Simulation summary

Si₃N₄ in the amorphous state, reaction Si-N + H2S → Si-SH + H-N of one molecule with one Si-N bond, for one representative 1.81 Å Si–N bond, attacked Si coordinated by 4 N, leaving N by 3 Si, at 114° and 125° to the breaking bond / r2SCAN+rVV10 (remark: a learned potential made the glass; other bonds change too; the highest of 2 saddles; a higher saddle may lie on the way) / ZPE of the transition state minus that of the free gas and the empty glass: 0.19 eV
the reaction CH3F* → CH3* + F* on Si-terminated CoSi2(111) / harmonic transition-state theory on RPBE//rev-vdW-DF2 (remark: only an estimate, as no saddle converged) / log₁₀ of the forward rate constant k_f (s⁻¹) at 200 °C: 7.9 / log₁₀ of the forward rate constant k_f (s⁻¹) at 300 °C: 8.8 / log₁₀ of the forward rate constant k_f (s⁻¹) at 400 °C: 9.4 / log10 of the reverse rate constant in s⁻¹ at 300 °C, per site at unit coverages: -4.1 / log10 γ at 300 °C, γ = reaction probability per gas-surface collision: -6.0
SiO₂/Si₃N₄ interface, O atom (bonded to 2 Si at 1.65 to 1.67 Å with an angle of 140°; 2.4 Å from the defect's centre; 2.7 Å into the amorphous SiO2 from the interface) at an O vacancy (charge 0; 4.0 Å into the amorphous SiO2 from the interface) in a stack / r2SCAN ΔSCF on HSE06 geometries (remark: atoms' shifts narrowly missed their lab check; one small model of the interface) / O 1s core-level shift relative to the same atom in the defect-free structure: -0.26 eV
the gas-phase dissociation IrH2Cl2 → IrH2Cl + Cl / B2GP-PLYP-D3(BJ)//ωB97X-D3(BJ) (remark: not checked against measurements) / BDE(0 K): 3.40 eV
hydroxylated m-HfO₂(1̄11) with 2.3 terminal and 2.3 bridging OH groups per nm², reaction O-H* + Hf(OtBu)4 → O-Hf(OtBu)3* + tBuOH (first ligand exchange), A = 1.31 nm² per surface cell / r2SCAN+rVV10 (remark: not checked against measurements) / precursor-state adsorption energy before reaction (negative = bound): -3.45 eV / overall reaction energy, from separated reactants to separated products: -1.92 eV / E(separated products, best site found) − E(separated reactants): -2.49 eV / reaction energy ΔE, separated reactants → adsorbed products (before desorption): -2.67 eV / ΔE_des of the gaseous product: 0.75 eV
Y₃Ag₃Ga₈ in #71, crystal structure from r²SCAN, cell edges a, b, c in order of increasing length / r2SCAN + SOC + Boltzmann transport with a constant mean free path (remark: the same calculation in r2SCAN missed its lab check) / 295 K Hall concentration (unsigned, from the mean Hall coefficient): 0.479 ×10²² cm⁻³ / μ_H(295 K) per nm of mean free path: 3.92 cm²/Vs
reaction Ru(EtCp)2(g) + 1/3 CH3CH(CH3)OH(g) → Ru(s) + 1/3 CH3C(CH3)O(g) + 14/3 CH3CCH(g) / ωB97M(2) with measured sublimation enthalpies (remark: the same calculation in ωB97M-V missed its lab check) / enthalpy of reaction at 298 K: 8.67 eV
gas-phase ion-pair process e⁻ + SbCl₂(NCO) → SbCl₂⁺ + NCO⁻ + e⁻ / r2SCAN-D4//ωB97X-D3(BJ) (remark: not checked against measurements) / reaction threshold energy from thermochemistry at 0 K: 8.24 eV
gas-phase EI fragmentation pathway Co(CO)(NO)(PF₃) + e⁻ → [Co(NO)(PF₃)]⁺ + CO + 2e⁻ / PBE0-D3(BJ)//ωB97X-D3(BJ) (remark: not checked against measurements) / reaction threshold energy from thermochemistry at 0 K: 8.87 eV
NH₂O⁻-mediated Si–O bond scission in the SiO₂ model cluster Si(OSiH₃)₂F-OSiH₃ in water, with 3 extra explicit water molecules and 1 M etchant, via an associative route / ωB97M-V/SMD//B3LYP-D4 (remark: this method missed its lab check) / Gibbs free energy of the product complex relative to the separated reactants at 25 °C: -31.3 kJ mol⁻¹
amorphous Al2O3 with 7.2 OH per nm², carrying the product of MoCl5 → MoCl4* + Cl* (with one of the surface's O pulled off it and onto the Mo in the product's settled form, so that the unit has no bond to the surface), reaction MoOCl4* + H2 → MoHOCl3* + HCl, at a gas pressure of 10 Pa, in a 1.11 nm² simulation cell / transition-state theory on HSE06-D3(BJ)//r2SCAN+rVV10 (remark: not checked against measurements; one patch of a glass that a learned potential made; the precursor's own reaction is doubtful; the slab has a lower form) / log10 of the net rate per site in s⁻¹ at 150 °C, for this reaction in the absence of competing ones: -9.5 / log10 of the net rate per site in s⁻¹ at 250 °C, for this reaction in the absence of competing ones: -7.2 / log10 of the net rate per site in s⁻¹ at 350 °C, for this reaction in the absence of competing ones: -5.6 / log10 of the net rate per site in s⁻¹ at 450 °C, for this reaction in the absence of competing ones: -4.5
cyclo[C(CH₂CH₃)(O)CHCHCHCH]* → EtCp* + O* on Rh(211) / rev-vdW-DF2 (remark: this method missed its lab check) / forward activation barrier from the adsorbed reactant: 0.44 eV
m-ZrO₂ (011) slab in vacuum (P21/c, 8 cation layers), adsorbate density 1 H₂O/38 Å² on each face / PBEsol on r2SCAN+rVV10 geometries (remark: not checked against measurements; sensitive to the arrangement of H) / absolute vacuum-level difference between the two surfaces: 0.00 eV
gas-phase reaction SiMe2Cl2 + H2O → SiMeCl2(OH) + CH4 / ωB97M-V//PBE0-D3(BJ) / reaction enthalpy at 298 K: -101.1 kJ mol⁻¹ / G(products) − G(reactants) at 298 K and 1 bar: -100 kJ mol⁻¹ / G(products) − G(reactants) at 500 K and 1 bar: -98 kJ mol⁻¹ / G(products) − G(reactants) at 700 K and 1 bar: -97 kJ mol⁻¹
ZnO (P63mc) with H on 2.08% of the O sites (8.8×10²⁰ cm⁻³), periodic array of neutral dopants, at the undoped r2SCAN lattice, site symmetry 3m, no spin-orbit coupling / HSE06 on r2SCAN geometries (remark: not checked against measurements; another form is close in energy, and other methods may prefer it) / E_F − E_C (undoped host with the same number of electrons in jellium): 1.038 eV
gas-phase dissociative ionization e⁻ + AlCl2(NMe2) → AlCl(NMe2)⁺ + Cl + 2 e⁻ / PBE0-D3(BJ)//ωB97X-D3(BJ) (remark: not checked against measurements) / reaction threshold energy from thermochemistry at 0 K: 12.16 eV
gas-phase reaction Al(Me-amd)(CH3)2 → Al(Me-amd)(CH3) + CH3, Me-amd: N,N'-dimethylacetamidinate / a collision-limit estimate on ωB97M(2)//PBE0-D3(BJ) with Lindemann falloff (remark: not checked against measurements) / decadic logarithm of the maximum rate coefficient in s⁻¹ at 300 °C in 100 Pa of N₂: -14.5
CH₂CCHC* → CHCCHC* + H* on Ni(111) / r2SCAN+rVV10//rev-vdW-DF2 (remark: the same calculation in rev-vdW-DF2 missed its lab check) / forward activation barrier from the adsorbed reactant: 0.53 eV
amorphous Al2O3 between Pt(111) electrodes, Pt atom (bonded to 9 Pt at 2.70 to 2.84 Å and 2 Al at 2.83 to 2.96 Å; in the electrode's outer plane) in a stack / LAK ΔSCF on r2SCAN geometries (remark: atoms' shifts narrowly missed their lab check; one small model of the interface) / relative Pt 4f binding energy (mean line inside the electrode set to zero): 0.01 eV
TiN in #225, hydrogen diffusing interstitially, tunneling neglected, 1 bar H₂, assuming a dilute solution and no compound formation / RPBE + harmonic transition-state theory on rescaled r2SCAN geometries and vibrations (remark: not checked against measurements) / log10 P (permeability in atoms/m/s, T = 100 °C): -18.8 / log10 P (permeability in atoms/m/s, T = 400 °C): -1.8 / log10 P (permeability in atoms/m/s, T = 800 °C): 6.0
NiAl in #221, substitutional tungsten on the nickel site (W_Ni) / optB86b-vdW on r2SCAN geometries (remark: not checked against measurements) / E_sol(W), μ_W = E_bulk(W), μ_Ni = E_bulk(Ni): 2.58 eV
gaseous TiF4(NMe3)⁺, doublet, in loosely held pieces, cation of: tetrafluoro(trimethylamine)titanium / ωB97X-D3(BJ) / closest Ti-F distance: 1.726 angstrom / Ti–N distance: 3.639 angstrom
gaseous RuCl3 / ωB97M-V//PBE0-D3(BJ) / energy of the sextet relative to the quartet: 38.8 kJ/mol / energy of the doublet relative to the quartet: 37.7 kJ/mol
gas-phase dissociative electron attachment e⁻ + AsCl2(NHMe) → AsCl(NHMe) + Cl⁻ / CCSD(T)//ωB97X-D3(BJ) (remark: not checked against measurements) / reaction threshold energy from thermochemistry at 0 K: -0.20 eV